DFT results

PBEsol+D3(BJ)-ATM predicts that a sheet of WSSe (R3m) (3 layers) has a cleavage energy of 0.83 J/m². r2SCAN+D3(BJ) gives a sheet of As2O3 (Fdd2) (3 layers) a cleavage energy of 0.21 J/m². PBE+D3(BJ) gives a 2D slab of monoclinic GeP (C2/m) (layer number N = 1) a cleavage energy of 0.49 J/m². PBE+D3(BJ) predicts that a sheet of Sb2SeTe2 (R3m) (2 layers) has a cleavage energy of 0.50 J/m². PET-OMAD-S+D3(BJ) (machine-learned potential) predicts that a sheet of Bi2S3 (R-3m) (2 layers) has a cleavage energy of 0.57 J/m². PBE+D3(BJ) predicts that a 2D slab of CdI2-type PtSe<sub>2</sub> (4L) has a cleavage energy of 0.74 J/m². PBE+D3(BJ) predicts that a sheet of TiSnSe4 (P21/m) (2 layers) has a cleavage energy of 0.44 J/m². non-SCC DFTB+LJ (tight binding) predicts that a 2D slab of orthorhombic BN (Fmm2) (5L) (remark: doubtful: it includes the strain energy of another functional's geometry) has a cleavage energy of 0.64 J/m². PBE+D3(BJ) gives a sheet of Ga2SbAs (P4mm) (1 layer) a cleavage energy of 0.69 J/m². PET-MAD-S 1.6+D3(BJ) (machine-learned potential) gives a 2D slab of tetragonal SnPbO<sub>2</sub> (P4/nmm) (4L) a cleavage energy of 0.41 J/m². r2SCAN+rVV10 gives a sheet of Sn2PtS3Se3 (Cm) (2 layers) a cleavage energy of 0.30 J/m². PBE+D3(BJ) gives a 2D slab of rhombohedral Tl<sub>2</sub>PbGeTe<sub>2</sub> (R3m) (layer number N = 1) a cleavage energy of 0.38 J/m².